When Ta on Si's site at the perfect screw dislocation in silicon (space group Fd-3m) (Burgers vector 1/2⟨110⟩, line along ⟨110⟩, core structure: glide set, reconstructed with a double period, one defect per 15.4 Å of line) is calculated with r2SCAN, the distance between tantalum and its closest atom in the bulk, charge 0 is 2.50 Å, the net charge on the tantalum atom from Löwdin population analysis, for the bulk defect with total charge 0 is 0.65 e, the local magnetic moment of Ta in the bulk host, charge state 0 (Hirshfeld partitioning) is 0.65 Bohr magnetons and the bulk defect relaxation volume (q = 0) is 9.9 Å3.